{"compound": "ZnBeO2", "space_group": "Pna21", "method": "HSE06", "cell volume per atom [A^3/atom]": 9}